First-principles data

Compound	Case	Theory	Remark	O-H stretching vibration wavenumber without anharmonic correction [cm-1]	O–H bond distance [Å]	Bader charge of H [e]
H interstitial defect in a low-density amorphous InGaZnO4 network (5.53 g cm⁻³)	charge -1, hydroxyl O bonded to Ga at 1.94 Å and In at 2.22 and 2.53 Å, next O at 1.74 Å from H	DFT-r2SCAN	a learned potential made the glass; this method's wavenumbers just missed their lab check	3078	0.999	0.63